LaY(BH4)6 in Fm-3 was studied in r2SCAN, where its density equals 1.45 g/cc, its ΔE vs. competing phases equals 0 meV per atom and its crystal binding energy relative to isolated atoms equals 3.50 eV/atom.
monoclinic In2 Li1 Na1 Te8 Zn4 in Pm was studied in HSE06, where its magnetization M equals 0.00 μ_B/atom.